Computed values

| Crystal | Symmetry | System | Theory | Remark | Result |
|---|---|---|---|---|---|
| SrMgAl4 | P6/mmm | (10-10) surface, 12.0 Å film | hybrid DFT (HSE06) | doubtful: it includes the strain energy of another functional's geometry | surface energy 1.0 J/m² |
| RuMo2TiN4 | P-3m1 | sulfur on the nitrogen site (next to 3 Mo and 3 Ru), on 1 of 16 sublattice sites | DFT (r2SCAN) | - | lattice constant a 2.894 Å; lattice constant c 11.23 Å; mean distance from the doped site to its 6 nearest neighbours 2.287 Å; change in volume per atom 3.263 % |
| GaZnIr2 | P4/mmm | - | r2SCAN+SOC | - | density of states within about 0.4 eV of the Fermi level 0.294 states/eV per atom |
| CrMg2SrN4 | Pmn2_1 | - | DFT-PBEsol | - | bulk modulus 108 GPa |
| Zn2Y4Ge2AsN7 | Pm | long dopant–dopant distance | hybrid DFT (HSE06) | - | calculated widest gap near the Fermi level 2.183 eV; calculated gap between filled and empty levels 2.183 eV; interaction energy of the pair (negative for attraction) 1.136 eV |
| ScHf2Pt2 | P4/mbm | - | revTPSS | - | density of states within about 0.4 eV of the Fermi level 0.942 states/eV per atom |
| TaNb5Mo6 | C2/m | Hf substituting for Nb (site 3 of 3), 1 in 10 | DFT-PBEsol | - | density of states within about 0.4 eV of the Fermi level 0.760 states/eV per atom |
| Al3Rh2Ir | P4/mmm | (101) slab, 11.3 Å thick | DFT (LDA) | doubtful: it includes the strain energy of another functional's geometry | surface energy 2.8 J/m² |